Simulation summary

Compound & Symmetry & System & Theory & Lowest optical phonon at Γ (negative if imaginary) by r2SCAN [cm⁻¹] & Highest phonon at Γ without the LO shift by r2SCAN [cm⁻¹] & Lowest phonon among the waves that double the cell (negative if imaginary) by r2SCAN [cm⁻¹] & Most imaginary phonon (negative, or 0 if there is none) by r2SCAN [cm⁻¹] & Top of the phonon spectrum by r2SCAN [cm⁻¹] & Mean phonon frequency by r2SCAN [cm⁻¹] \\
\hline
ScVGeH & I4/mmm & - & r2SCAN, harmonic & 158 & 1045 & 36 & 0 & 1045 & 408 \\
LuPt & Pm-3m & - & r2SCAN, harmonic & 102 & 102 & 40 & 0 & 151 & 83 \\
HfTcSb & Pnma & element: Sb & r2SCAN, harmonic & 58 & 263 & 42 & 0 & 264 & 152 \\
K2Zn2AlAs3 & P3m1 & - & r2SCAN, harmonic & 42 & 353 & 25 & 0 & 356 & 155 \\
MgPd2Ag & P4/mmm & - & r2SCAN, harmonic & 116 & 275 & 16 & 0 & 321 & 153 \\
LiNi4Sn5 & P-6m2 & - & r2SCAN, harmonic & 63 & 390 & 34 & 0 & 399 & 167 \\
rhombohedral LaNiO3 & - & - & r2SCAN, harmonic & 71 & 564 & 74 & 0 & 577 & 299 \\
ThTe & Pm-3m & - & r2SCAN, harmonic & 113 & 113 & 74 & 0 & 128 & 99 \\